Simulation summary

- In3Ru (space group P42/mnm), +0.75% biaxial strain parallel to (110): HSE06 computed minimum direct band gap 1.056 eV, elastic strain energy 1.100 meV atom⁻¹, average of the two in-plane principal stresses (tension taken as positive) 1.355 GPa
- Ge3SeTe2 (space group P3m1): r2SCAN computed minimum direct band gap 0.728 eV
- CdAg2SiS3Te (space group Cm), +0.8% biaxial strain parallel to (001): HLE17 computed minimum direct band gap 1.545 eV
- NaBrF2 (space group R-3m), pressurized to 10 GPa: PBE0 computed minimum direct band gap 3.255 eV
- CdAu2SiSeTe3 (space group P1): vdW-DF-cx computed minimum direct band gap 0.796 eV
- Bi2Sb2STe5 (space group R3m), +2% uniaxial deformation along [11-20]: PBEsol0 computed minimum direct band gap 1.191 eV
- antifluorite Mg2Ge (space group Fm-3m): MN12-SX computed minimum direct band gap 1.163 eV, median optical transition energy 2.701 eV [lab value: smallest direct gap = 1.64 eV (antifluorite, E0 transition at k = 0, tentative assignment, electroreflectance)]
- PbI4 (space group I-42m): LDA computed minimum direct band gap 0.540 eV